First-principles data

aluminum arsenide, complex of the As vacancy and C replacing As, Cs-symmetric defect, net charge +2 by DFT (r2SCAN) (remark: the structure may be metastable in r2SCAN) => ⟨d(C–Al)⟩ (defect C, 3 neighbors, 64-site cell, 1 k-point) 2.002 angstrom, total magnetic moment (spin contribution) 0 μ_B